Formula  Case  Functional  Remark  Energy gain on capture of a free Cl atom (positive if bound) without change of the charge state 0 [eV]  Cl removal energy referenced to the free atom at E$_{F}$ = (E$_{c}$ + E$_{v}$)/2 of 4H-SiC (positive if bound) [eV]  Binding energy relative to an isolated Cl atom with the Fermi level at the conduction band minimum of 4H-SiC (positive = bound) [eV]
C dangling bond (backed by three Si, a C adatom over a second-layer C) with added Cl near the interface of SiO2 on the polar faces of 4H-SiC  0.4 Å into the amorphous SiO2 from interface 1, the Si face, (0001), of 4H-SiC against SiO2  HISS  one site in one model; the site was built around H, so may be tight; a lower structure may be missing; not checked against measurements  2.85  1.85  2.85